Formula & Case & Theory & Remark & Apparent activation barrier, referenced to the gas-phase reactant [eV] \\
\hline
*RhCl(PF3)2 → *Rh(PF3)2 + *Cl on Rh(111) predosed with aluminum to 11.4 atoms nm⁻² & slab area 1.57 × 10⁻¹⁴ cm² per cell & RPBE//rev-vdW-DF2 & the surface itself rearranges; counts from the reactant's rearranged layer; the top may be too high, as its layer is in a higher form than the reactant's; the search may have missed a lower arrangement of the layer; the top lies below the separated reactants or products & -3.28 \\
reaction Ru(dmbd)(CO)3* → Ru(dmbd)(CO)2* + CO* on Ru(10-15) precovered with 1.2 dmbd per nm² & 1.69 nm² cell, dmbd: 2,3-dimethylbutadiene & RPBE//rev-vdW-DF2 & only an estimate, as no saddle converged; the top lies below the separated reactants or products & -1.17 \\
the reaction CH3CH2I* → CH3CHI* + H* on Mo(110) precovered with 1.7 PhEt per nm² & 1.75 nm² cell, PhEt: ethylbenzene & RPBE//rev-vdW-DF2 & the barrier may be far too high, as the path may not begin at the reactant's lowest pose; the layer rearranges into a higher form than its reference, and a lower one may exist; the search may have missed a lower arrangement of the layer; the path may rise further; any barrier to entering the layer is left out; only an estimate, as no saddle converged; further bonds break past the saddle; the top lies below the separated reactants or products & 0.66 \\